Simulation summary

Formula	Space group	System	Functional	Remark	Result	observed
AsB<sub>2</sub>In<sub>2</sub>P<sub>3</sub>	P-4m2, No. 115	-	TPSS	-	density of states within about 0.2 eV of the Fermi energy 0.113 states/eV per atom	-
NiTi<sub>2</sub>W	Fm-3m, No. 225	+1% uniaxial strain along [001]	DFT (LDA)	-	density of states within about 0.2 eV of the Fermi energy 0.483 states/eV per atom; mean Fermi velocity ⟨v<sub>F</sub>⟩ 3.174 10⁵ m/s; strain energy E<sub>s</sub> 0.963 meV/atom; tension-positive uniaxial stress 2.270 GPa	-
Mg<sub>2</sub>PdPt	Cmmm, No. 65	-	DFT (PBEsol)	without LO-TO splitting	highest Γ-point phonon frequency 325 cm^-1	-
O<sub>9</sub>PbSi<sub>4</sub>	C2, No. 5	-	hybrid DFT (HSE06)	-	crystallographic density D<sub>x</sub> 4.939 g cm⁻³; average nearest-neighbor distance 1.690 Å; a-axis length 7.057 Å; b lattice parameter 11.11 Å; c 4.355 Å; ∠(a, c) of the conventional cell 114.1 deg	-
Mo<sub>2</sub>NiRh	Pmmm, No. 47	-	BEEF-vdW	-	ΔE<sub>f</sub> -0.07 eV/atom	-
NiPtTi<sub>2</sub>	P4mm, No. 99	-	PET-OMat-S (machine-learned potential)	-	Hill shear modulus 53.98 GPa; Hill-averaged Young's modulus 143.8 GPa; elastic stiffness constant C<sub>11</sub> 173.6 GPa; elastic stiffness constant C<sub>12</sub> 117.6 GPa; elastic stiffness constant C<sub>13</sub> 120.7 GPa; elastic stiffness constant C<sub>33</sub> 231.1 GPa	-
Ca<sub>3</sub>Pd<sub>2</sub>	Immm, No. 71	-	hybrid DFT (HSE06)	-	density of states within about 0.2 eV of the Fermi energy 0.395 states/eV per atom	-
Mo2CrMn3	R-3m	-0.5% biaxial strain in the (0001) plane	BLYP	-	calculated band gap 0.00 eV	-
ordered Mg<sub>0.5</sub>Zn<sub>0.5</sub>Pt<sub>3</sub>	Fm-3m, No. 225	-	PET-OMAD-S (machine-learned potential)	-	Hill shear modulus 77.07 GPa; Hill-averaged Young's modulus 205.5 GPa; elastic stiffness constant C<sub>11</sub> 272.1 GPa; elastic stiffness constant C<sub>12</sub> 171.7 GPa; elastic stiffness constant C<sub>44</sub> 102.7 GPa; ν<sub>H</sub> 0.333	-
F<sub>3</sub>Mo	R-3c, No. 167	-	DFT (PBEsol)	not the ground state	largest local magnetic moment (spin contribution) 1.953 μ_B	ordered moment = 3 μB (rhombohedral VF3 type, for Mo, approximate, neutron diffraction)
Al<sub>2</sub>Co<sub>3</sub>W	P4/mmm, No. 123	-1.5% biaxial strain in the (001) plane	hybrid DFT (HSE06)	-	density of states within about 0.2 eV of the Fermi energy 0.149 states/eV per atom; strain energy E<sub>s</sub> 8.667 meV/atom; average in-plane stress (tensile positive) -8.221 GPa	-
As<sub>2</sub>Hg	Pna2<sub>1</sub>, No. 33	-	AM05	-	average electron effective mass 0.15 m_e	-
AgCu<sub>2</sub>Zn	P4/mmm, No. 123	on the lattice of Pd2AgZn	hybrid DFT (HSE06)	without LO-TO splitting	highest Γ-point phonon frequency 161 cm^-1	-
LaTiBN	P4/nmm	-	MACE-MPA-0 (machine-learned potential)	-	volume per atom 14.6 Å3/atom	-
BaO<sub>6</sub>SrZr<sub>2</sub>	Imm2, No. 44	-	DFT (r2SCAN)	-	ΔE<sub>f</sub> -3.59 eV/atom	-
WCu3	P63/mmc	-	DFT (r2SCAN)	-	crystallographic density D<sub>x</sub> 12.35 g cm⁻³; average nearest-neighbor distance 2.562 Å; a-axis length 5.308 Å; c 4.129 Å; mean distance d<sub>avg</sub> of the 12 nearest atoms from the Cu site 2.610 Å	-